{"compound": "anatase-phase TiO₂ in which 2 La and 1 W replace Ti atoms in a cell of 8 formula units", "system": "lowest in energy of the arrangements tried, relaxed to σij = 0, P1 space group, ideal anatase frame with a ≤ b, one domain, fixed-strain response at 0 K", "method": "PBEsol", "remark": "the same calculation in r2SCAN+rVV10 missed its lab check; the anatase cell is probably only metastable; the anatase cell is partly reconstructed", "εr along a between E = −1 and +1 MV/cm": 48.4, "field-induced polarization along a at 1 MV/cm (stiffer sense) [μC/cm2]": 3.15, "energy storage density at 1 MV/cm along the a axis, in the stiffer sense [J/cm³]": 1.47, "polarization change ΔP along a under 1 MV/cm applied in the dielectrically softer sense [μC/cm2]": 5.24, "stored energy density ∫E dP from 0 to 1 MV/cm along a, in the softer sense [J/cm³]": 2.77}
{"compound": "Al-doped rutile TiO₂ with 2 Al replacing Ti and 1 O vacancy per 16 formula units", "system": "lowest arrangement found, (110) film strained 50% of the way to the lattice of IrO2, space group Cm, the ideal rutile cell's axes a ≤ b, single domain at 0 K and fixed strain", "method": "r²SCAN+rVV10 with PBEsol's Born charges and ε∞", "remark": "this method missed its lab check; the rutile cell can't hold a distortion that may lower it; for one orientation of the dopants; the cell is polar, so this may be a frozen ferroelectric's response; undoped rutile TiO2 comes out much too soft", "large-signal out-of-plane permittivity over ±1 MV/cm": 71.4, "induced polarization along the film normal at E = 1 MV/cm (stiffer bias polarity) [μC/cm2]": 6.09, "stored energy density U (E = 1 MV/cm, out of plane, stiffer polarity) [J/cm³]": 3.01}
{"compound": "perovskite-type SrTiO₃", "system": "(111) film clamped to the lattice of SrRuO3, space group Cc, pseudocubic axes a ≤ b ≤ c, single domain at 0 K and fixed strain", "method": "r²SCAN+rVV10 with PBEsol's Born charges and ε∞", "remark": "this method missed its lab check; functionals disagree on whether it's polar; seems to include a switch that may be irreversible; the cell is polar, so this may be a frozen ferroelectric's response; omits the quantum motion that keeps real SrTiO3 non-polar", "large-signal out-of-plane permittivity over ±1 MV/cm": 310, "induced polarization along the film normal at E = 1 MV/cm (stiffer bias polarity) [μC/cm2]": 10.89, "stored energy density U (E = 1 MV/cm, out of plane, stiffer polarity) [J/cm³]": 4.49}
{"compound": "rutile TiO2", "system": "(110) film strained 50% of the way to the lattice of RuO2, space group Cmm2, the ideal rutile cell's axes a ≤ b, single domain at 0 K and fixed strain", "method": "r²SCAN+rVV10 with PBEsol's Born charges and ε∞", "remark": "this method missed its lab check; functionals disagree on how polar it is; the cell is polar, so this may be a frozen ferroelectric's response; undoped rutile TiO2 comes out much too soft", "large-signal out-of-plane permittivity over ±1 MV/cm": 286, "out-of-plane ΔP at 1 MV/cm [μC/cm2]": 25.27, "ESD (1 MV/cm, field normal to film) [J/cm³]": 9.12}
{"compound": "perovskite-type LaLuO₃", "system": "(001)-oriented film under -3% biaxial strain, space group P21/m, pseudocubic axes with a ≤ b, single domain, 0 K, constant strain", "method": "r²SCAN+rVV10 with PBEsol's Born charges and ε∞", "remark": "not checked against measurements", "large-signal out-of-plane permittivity over ±1 MV/cm": 34.9, "out-of-plane ΔP at 1 MV/cm [μC/cm2]": 3.00, "ESD (1 MV/cm, field normal to film) [J/cm³]": 1.51}
{"compound": "perovskite SrTiO₃ with 1 Sr replaced by Ba in a supercell of 4 formula units", "system": "(111) film at -2% biaxial strain, space group Pm, pseudocubic axes a ≤ b ≤ c, single domain at 0 K and fixed strain", "method": "r²SCAN+rVV10 with PBEsol's Born charges and ε∞", "remark": "this method missed its lab check; functionals disagree on how polar it is; for one orientation of the dopants; seems to include a switch that may be irreversible; the cell is polar, so this may be a frozen ferroelectric's response; omits the quantum motion that keeps real SrTiO3 non-polar", "large-signal out-of-plane permittivity over ±1 MV/cm": 299, "induced polarization along the film normal at E = 1 MV/cm (stiffer bias polarity) [μC/cm2]": 14.78, "stored energy density U (E = 1 MV/cm, out of plane, stiffer polarity) [J/cm³]": 5.45}
{"compound": "perovskite GdScO3", "system": "(001) film at -3% biaxial strain, space group P21/m, pseudocubic axes a ≤ b, single domain at 0 K and fixed strain", "method": "LDA", "remark": "not checked against measurements", "large-signal out-of-plane permittivity over ±1 MV/cm": 30.3, "out-of-plane ΔP at 1 MV/cm [μC/cm2]": 2.59, "ESD (1 MV/cm, field normal to film) [J/cm³]": 1.30}
{"compound": "perovskite SrTiO₃ with 1 Ti replaced by Ge in a supercell of 4 formula units", "system": "P4/m, relaxed at zero stress, pseudocubic axes a ≤ b ≤ c, monodomain, mechanically clamped response at 0 K", "method": "r²SCAN+rVV10 with PBEsol's Born charges and ε∞", "remark": "this method missed its lab check; omits the quantum motion that keeps real SrTiO3 non-polar", "effective dielectric constant along the b axis over a ±1 MV/cm field range": 111, "induced dipole moment per unit volume along b in a 1 MV/cm field [μC/cm2]": 9.75, "stored energy density at 1 MV/cm along the b axis [J/cm³]": 4.10}
{"compound": "perovskite CaTiO₃ with 2 Al substituting for Ti and 1 O vacancy per 8 formula units", "system": "most stable configuration found, fully relaxed, P1 symmetry, pseudocubic a ≤ b ≤ c, clamped single-domain values at 0 K", "method": "r²SCAN+rVV10 with PBEsol's Born charges and ε∞", "remark": "this method missed its lab check; the cell is polar, so this may be a frozen ferroelectric's response; r2SCAN+rVV10 overestimates undoped CaTiO3's permittivity", "relative permittivity εr in the c direction from the D–E chord between ±1 MV/cm": 147, "induced polarization at 1 MV/cm in the stiffer direction along the c axis [μC/cm2]": 11.39, "energy storage density at 1 MV/cm in the stiffer direction along the c axis [J/cm³]": 4.61, "field-induced polarization at 1 MV/cm along c (softer field polarity) [μC/cm2]": 14.42, "stored energy density W at E = 1 MV/cm (E ∥ c, softer sense) [J/cm³]": 5.22}
{"compound": "perovskite-type BaZrO₃", "system": "(001)-oriented film under -3% biaxial strain, space group I4/mcm, pseudocubic axes with a ≤ b, single domain, 0 K, constant strain", "method": "PBEsol", "remark": "not checked against measurements", "large-signal out-of-plane permittivity over ±1 MV/cm": 75.3, "out-of-plane ΔP at 1 MV/cm [μC/cm2]": 6.58, "ESD (1 MV/cm, field normal to film) [J/cm³]": 3.17}
{"compound": "anatase TiO2 with 2 Zr for Ti in 8 formula units", "system": "one quasi-random cell, stress-free, space group P-1, the ideal anatase cell's axes a ≤ b, single domain at 0 K and fixed strain", "method": "LDA", "remark": "the same calculation in r2SCAN+rVV10 missed its lab check", "εr along a between E = −1 and +1 MV/cm": 74.1, "dielectric polarisation induced along a by a 1 MV cm⁻¹ field [μC/cm2]": 6.47, "stored energy density at 1 MV/cm along a [J/cm³]": 3.11}
{"compound": "perovskite SrTiO3 with 1 Zr for Ti in 4 formula units", "system": "(001) film clamped to the lattice of SrRuO3, space group P1, pseudocubic axes a ≤ b, single domain at 0 K and fixed strain", "method": "LDA", "remark": "the same calculation in r2SCAN+rVV10 missed its lab check; functionals give different space groups; for one orientation of the dopants; the cell is polar, so this may be a frozen ferroelectric's response; omits the quantum motion that keeps real SrTiO3 non-polar", "large-signal out-of-plane permittivity over ±1 MV/cm": 47.1, "induced polarization along the film normal at E = 1 MV/cm (stiffer bias polarity) [μC/cm2]": 3.70, "stored energy density U (E = 1 MV/cm, out of plane, stiffer polarity) [J/cm³]": 1.81}
{"compound": "Sr-deficient SrHfO₃ perovskite (1 Sr vacancy and 2 H on interstitial sites per 8 f.u.)", "system": "stress-free Pm cell, most stable ordering found, pseudocubic frame with a ≤ b ≤ c, single-domain state at 0 K, strain held fixed", "method": "r²SCAN+rVV10 with PBEsol's Born charges and ε∞", "remark": "not checked against measurements", "εr along a between E = −1 and +1 MV/cm": 26.7, "field-induced polarization along a at 1 MV/cm (stiffer sense) [μC/cm2]": 2.26, "energy storage density at 1 MV/cm along the a axis, in the stiffer sense [J/cm³]": 1.13, "polarization change ΔP along a under 1 MV/cm applied in the dielectrically softer sense [μC/cm2]": 2.29, "stored energy density ∫E dP from 0 to 1 MV/cm along a, in the softer sense [J/cm³]": 1.15}
{"compound": "perovskite CaTiO3 with 1 Ga for Ti and 1 interstitial H in 8 formula units", "system": "lowest arrangement found, stress-free, space group P1, pseudocubic axes a ≤ b ≤ c, single domain at 0 K and fixed strain", "method": "LDA", "remark": "the same calculation in r2SCAN+rVV10 missed its lab check; the cell is polar, so this may be a frozen ferroelectric's response; r2SCAN+rVV10 overestimates undoped CaTiO3's permittivity", "relative permittivity εr in the c direction from the D–E chord between ±1 MV/cm": 117, "induced polarization at 1 MV/cm in the stiffer direction along the c axis [μC/cm2]": 9.01, "energy storage density at 1 MV/cm in the stiffer direction along the c axis [J/cm³]": 4.06, "field-induced polarization at 1 MV/cm along c (softer field polarity) [μC/cm2]": 11.56, "stored energy density W at E = 1 MV/cm (E ∥ c, softer sense) [J/cm³]": 5.42}
{"compound": "perovskite SrTiO₃ with 1 Ti replaced by Zr in a supercell of 4 formula units", "system": "single-domain (001) thin film, 0% in-plane biaxial strain, P1 structure, pseudocubic notation with a ≤ b, 0 K, strain held fixed", "method": "PBEsol", "remark": "the same calculation in r2SCAN+rVV10 missed its lab check; for one orientation of the dopants; the cell is polar, so this may be a frozen ferroelectric's response; omits the quantum motion that keeps real SrTiO3 non-polar", "large-signal out-of-plane permittivity over ±1 MV/cm": 52.1, "induced polarization along the film normal at E = 1 MV/cm (stiffer bias polarity) [μC/cm2]": 4.15, "stored energy density U (E = 1 MV/cm, out of plane, stiffer polarity) [J/cm³]": 2.03}
{"compound": "Mg-doped rutile TiO₂ with 1 Mg replacing Ti and 1 O vacancy per 8 formula units", "system": "lowest-energy config. found, (110) film strained to match RuO₂, s.g. P1, ideal rutile axes a ≤ b, monodomain, 0 K, const. strain", "method": "LDA", "remark": "the same calculation in r2SCAN+rVV10 missed its lab check; for one orientation of the dopants; the cell is polar, so this may be a frozen ferroelectric's response; undoped rutile TiO2 comes out much too soft", "large-signal out-of-plane permittivity over ±1 MV/cm": 81.4, "induced polarization along the film normal at E = 1 MV/cm (stiffer bias polarity) [μC/cm2]": 6.49, "stored energy density U (E = 1 MV/cm, out of plane, stiffer polarity) [J/cm³]": 3.13}
{"compound": "RP-type layered perovskite Sr₄Ti₃O₁₀", "system": "(001) film at 0% biaxial strain, space group Cmce, the ideal Ruddlesden-Popper cell's axes a ≤ b, single domain at 0 K and fixed strain", "method": "r²SCAN+rVV10 with PBEsol's Born charges and ε∞", "remark": "this method missed its lab check; its symmetry isn't settled", "large-signal out-of-plane permittivity over ±1 MV/cm": 37.8, "out-of-plane ΔP at 1 MV/cm [μC/cm2]": 3.25, "ESD (1 MV/cm, field normal to film) [J/cm³]": 1.62}
{"compound": "rutile TiO2 with 1 Al for Ti and 1 F for O in 8 formula units", "system": "lowest arrangement found, (001) film at 0% biaxial strain, space group Cm, the ideal rutile cell's axes a ≤ b, single domain at 0 K and fixed strain", "method": "LDA", "remark": "the same calculation in r2SCAN+rVV10 missed its lab check; undoped rutile TiO2 comes out much too soft", "large-signal out-of-plane permittivity over ±1 MV/cm": 108, "induced polarization along the film normal at E = 1 MV/cm (stiffer bias polarity) [μC/cm2]": 9.15, "stored energy density U (E = 1 MV/cm, out of plane, stiffer polarity) [J/cm³]": 4.37}
{"compound": "perovskite SrTiO₃ with 3 Sr replaced by Ba in a supercell of 4 formula units", "system": "lowest arrangement found, (001) film at +1% biaxial strain, space group Pmm2, pseudocubic axes a ≤ b, single domain at 0 K and fixed strain", "method": "LDA", "remark": "the same calculation in r2SCAN+rVV10 missed its lab check; for one orientation of the dopants; the cell is polar, so this may be a frozen ferroelectric's response; omits the quantum motion that keeps real SrTiO3 non-polar", "large-signal out-of-plane permittivity over ±1 MV/cm": 150, "out-of-plane ΔP at 1 MV/cm [μC/cm2]": 13.22, "ESD (1 MV/cm, field normal to film) [J/cm³]": 5.48}
{"compound": "rutile phase of TiO₂", "system": "(100) film strained 50% of the way to the lattice of SnO2, space group Pnn2, the ideal rutile cell's axes, single domain at 0 K and fixed strain", "method": "r²SCAN+rVV10 with PBEsol's Born charges and ε∞", "remark": "this method missed its lab check; the cell is polar, so this may be a frozen ferroelectric's response; undoped rutile TiO2 comes out much too soft", "large-signal out-of-plane permittivity over ±1 MV/cm": 114, "out-of-plane ΔP at 1 MV/cm [μC/cm2]": 9.98, "ESD (1 MV/cm, field normal to film) [J/cm³]": 5.06}
{"compound": "rutile TiO2 with 4 Ga for Ti and 2 O vacancies in 8 formula units", "system": "lowest arrangement found, stress-free, space group P1, the ideal rutile cell's axes a ≤ b, single domain at 0 K and fixed strain", "method": "r²SCAN+rVV10 with PBEsol's Born charges and ε∞", "remark": "this method missed its lab check; the rutile cell is probably only metastable; undoped rutile TiO2 comes out much too soft", "εr along a between E = −1 and +1 MV/cm": 30.0, "field-induced polarization along a at 1 MV/cm (stiffer sense) [μC/cm2]": 2.50, "energy storage density at 1 MV/cm along the a axis, in the stiffer sense [J/cm³]": 1.24, "polarization change ΔP along a under 1 MV/cm applied in the dielectrically softer sense [μC/cm2]": 2.63, "stored energy density ∫E dP from 0 to 1 MV/cm along a, in the softer sense [J/cm³]": 1.32}
{"compound": "perovskite-type BaTiO₃", "system": "(111) film at +2% biaxial strain, space group Cm, pseudocubic axes a ≤ b ≤ c, single domain at 0 K and fixed strain", "method": "r²SCAN+rVV10 with PBEsol's Born charges and ε∞", "remark": "this method missed its lab check; the cell is polar, so this may be a frozen ferroelectric's response", "large-signal out-of-plane permittivity over ±1 MV/cm": 34.5, "induced polarization along the film normal at E = 1 MV/cm (stiffer bias polarity) [μC/cm2]": 2.94, "stored energy density U (E = 1 MV/cm, out of plane, stiffer polarity) [J/cm³]": 1.47}
{"compound": "rutile phase of TiO₂", "system": "(101) film at +3% biaxial strain, space group P1, the ideal rutile cell's axes, single domain at 0 K and fixed strain", "method": "LDA", "remark": "the same calculation in r2SCAN+rVV10 missed its lab check; seems to include a switch that may be irreversible; undoped rutile TiO2 comes out much too soft", "large-signal out-of-plane permittivity over ±1 MV/cm": 346, "induced polarization along the film normal at E = 1 MV/cm (stiffer bias polarity) [μC/cm2]": 30.39, "stored energy density U (E = 1 MV/cm, out of plane, stiffer polarity) [J/cm³]": 10.48}
{"compound": "anatase TiO₂:Y,H (2 Y replacing Ti, 2 interstitial H, 8-formula-unit cell)", "system": "lowest in energy of the arrangements tried, relaxed to σij = 0, P1 space group, ideal anatase frame with a ≤ b, one domain, fixed-strain response at 0 K", "method": "PBEsol", "remark": "the same calculation in r2SCAN+rVV10 missed its lab check; the anatase cell is partly reconstructed", "εr along a between E = −1 and +1 MV/cm": 53.5, "field-induced polarization along a at 1 MV/cm (stiffer sense) [μC/cm2]": 4.63, "energy storage density at 1 MV/cm along the a axis, in the stiffer sense [J/cm³]": 2.31, "polarization change ΔP along a under 1 MV/cm applied in the dielectrically softer sense [μC/cm2]": 4.67, "stored energy density ∫E dP from 0 to 1 MV/cm along a, in the softer sense [J/cm³]": 2.33}